DFT results

According to PBEsol ΔSCF on r2SCAN+rVV10 geometries, an O atom (in C6H13O3V; bonded to C and V; accepting an H bond from O) of the adsorbed product of the step O-VO(OiPr)2* + H → O-VO(OiPr)(OCMe2)* + H2 (earlier: VO(OiPr)3 binds at O-H and loses OiPr as iPrOH) on α-cristobalite SiO2(101) with 4.9 Q³ silanols/nm² (areal coverage of 0.61 per square nanometer) (remark: its lab check passed, but had no case like this; the product may have lower forms) has a core-level O 1s binding energy (from the vacuum level of the adsorbate-free surface, calibrated to one measured line) of 536.42 eV and a core-level O 1s binding-energy shift (relative to the substrate's own line) of -1.52 eV.
According to r2SCAN on HSE06 geometries, the (Si_Hf + Al_Hf) complex in polar orthorhombic HfO2 [Pca2_1, No. 29] (charge 0, spin 1/2, about C1 symmetry, nucleus: O with 1 Si at 1.67 Å and 2 Hf at 2.22 to 2.33 Å, 2.67 Å from the atom with the most spin) (remark: a lower, rearranged state exists; the electron may be partly the host's own; the sign means little, as η is near 1) has a quadrupole coupling eQVzz/h of ¹⁷O of 4.31 MHz.